r2SCAN+rVV10 predicts that Ge1 S6 Se2 Sn3 in No. 156 has a density of 4.659 g/cm³, a mean distance to the nearest neighbour of 2.563 Å, a lattice constant a of 3.644 Å, a lattice constant c of 24.15 Å and a mean distance from the Ge site to its 6 nearest neighbours of 2.528 Å.
r²SCAN predicts that Ni1 Rh3 Zr8 in No. 89 has a density of 7.817 g/cm³, a mean distance to the nearest neighbour of 2.766 Å, a lattice constant a of 6.491 Å, a lattice constant c of 5.532 Å, a mean distance from Rh to its 10 nearest neighbours of 2.791 Å and a mean distance from Ni to its 10 nearest neighbours of 2.767 Å.
HSE predicts that Ag3 Rb1 Se1 Te1 in No. 156 has a density of 4.734 g/cm³, a mean distance to the nearest neighbour of 2.747 Å, a lattice constant a of 6.035 Å, a lattice constant c of 6.845 Å and a mean distance from Ag to its 6 nearest neighbours of 2.875 Å.
HSE gives S2 Sr1 in No. 71 a density of 3.143 g/cm³, a mean distance to the nearest neighbour of 2.416 Å, a lattice constant a of 5.236 Å, a lattice constant b of 5.329 Å, a lattice constant c of 5.747 Å and a mean distance from the Sr site to its 8 nearest neighbours of 3.076 Å.
r²SCAN predicts that Br4 Cl2 Cs1 Sb1 Zn1 in No. 5 has a density of 3.547 g/cm³, a mean distance to the nearest neighbour of 2.672 Å, a lattice constant a of 6.753 Å, a lattice constant b of 12.24 Å, a lattice constant c of 8.072 Å and a β of the conventional cell of 94.53 °.
r²SCAN predicts that Al1 Ga1 In3 P5 in No. 8 has a density of 4.220 g/cm³, a mean distance to the nearest neighbour of 2.425 Å, a lattice constant a of 21.02 Å, a lattice constant b of 4.041 Å, a lattice constant c of 5.741 Å and a β of the conventional cell of 105.8 °.
r²SCAN predicts that F6 Fe1 Pb1 in No. 225 has a density of 4.358 g/cm³, a mean distance to the nearest neighbour of 1.948 Å, a lattice constant a of 8.314 Å and a mean distance from the Pb site to its 6 nearest neighbours of 2.252 Å.
r²SCAN predicts that Cd2 O4 Si1 in No. 139 has a density of 7.205 g/cm³, a mean distance to the nearest neighbour of 1.926 Å, a lattice constant a of 3.519 Å, a lattice constant c of 11.80 Å and a mean distance from the Cd site to its 9 nearest neighbours of 2.475 Å.